DFT results

[ωB97M-V/SMD//B3LYP-D4 with 12 explicit outer waters] the aqueous equilibrium [Hg(C2H8N2)(H2O)4]²⁺ ⇌ [Hg(C2H8N2)(OH)]⁺ + 3 H2O + H⁺, ligand, in any protonation state: ethylenediamine (remark: this method missed its lab check; the method's mean absolute error on like measurements is 1.6 log units): negative base-10 logarithm of the acid dissociation constant at 25 °C = 4.9, ΔrG° at 25 °C = 28.0 kJ mol⁻¹
[r2SCAN-D4/SMD//B3LYP-D4 with no outer waters and a literature proton hydration energy] the aqueous equilibrium [TeCl(OH)3(H2O)2] ⇌ [TeOCl(OH)2(H2O)]⁻ + H2O + H⁺ (remark: the same calculation in ωB97M-V/SMD missed its lab check; the method's mean absolute error on like measurements is 4.0 log units): negative base-10 logarithm of the acid dissociation constant at 25 °C = 5.5
[r2SCAN-D4/SMD//B3LYP-D4 with no outer waters and a literature proton hydration energy] ionization of neutral Ag(C2H4NO2)(H2O)3 in water yielding the Ag(C2H4NO2)(OH)⁻ anion, H⁺ and 2 H2O, ligand, in any protonation state: glycinate (remark: the same calculation in ωB97M-V/SMD missed its lab check; the method's mean absolute error on like measurements is 4.0 log units): negative base-10 logarithm of the acid dissociation constant at 25 °C = 9.6
[PBE0-D3(BJ)/SMD//B3LYP-D4 with no outer waters and a literature proton hydration energy] the aqueous equilibrium [FeCl2(H2O)4] ⇌ [FeCl2(OH)(H2O)2]⁻ + H2O + H⁺ (remark: the same calculation in ωB97M-V/SMD missed its lab check; the method's mean absolute error on like measurements is 4.1 log units): negative base-10 logarithm of the acid dissociation constant at 25 °C = 8.3
[PBE0-D3(BJ)/SMD//B3LYP-D4 with 12 explicit outer waters] acid dissociation [Hf(C6H4O2)2(H2O)3] ⇌ [Hf(C6H4O2)2(OH)(H2O)2]⁻ + H⁺ in water, ligand, in any protonation state: catecholate (remark: the same calculation in ωB97M-V/SMD missed its lab check; the method's mean absolute error on like measurements is 2.2 log units): negative base-10 logarithm of the acid dissociation constant at 25 °C = 4.9
[ωB97M-V/SMD//B3LYP-D4 with 12 explicit outer waters] solution-phase equilibrium [Cu(C10H13N2O8)]⁻ ⇄ [Cu(C10H12N2O8)]²⁻ + H⁺ (solvent: water), ligand, in any protonation state: ethylenediaminetetraacetate (remark: this method missed its lab check; the method's mean absolute error on like measurements is 1.6 log units): negative base-10 logarithm of the acid dissociation constant at 25 °C = 5.1, ΔrG° at 25 °C = 29.2 kJ mol⁻¹
[ωB97M-V/C-PCM//B3LYP-D4 with no outer waters and a literature proton hydration energy] H⁺ release from [Co(C2H8N2)(H2O)4]³⁺ to form [Co(C2H8N2)(OH)(H2O)3]²⁺ in aqueous solution, ligand, in any protonation state: ethylenediamine (remark: the same calculation in ωB97M-V/SMD missed its lab check): negative base-10 logarithm of the acid dissociation constant at 25 °C = -9.8